First-principles data

Compound; Space group; lab value; Functional; Result
Zn2BaAs2; P-3m1; -; r²SCAN; computed minimum direct band gap 0.58 eV
HfRu2Si; Fm-3m; -; r²SCAN; "density ρ 11.72 g/cm^3; formation energy with respect to competing phases -88 meV per atom; cohesive energy of the solid 6.78 eV per atom"
monoclinic Dy2O3; -; Dy2O3 (C-type, Ia-3): formation enthalpy -1863 kJ/mol (298.15 K); DFT-LDA; formation energy per atom -3.92 eV per atom
Pt8Ni8B; I4/mmm; -; r²SCAN; average volume per atom 12.8 A^3/atom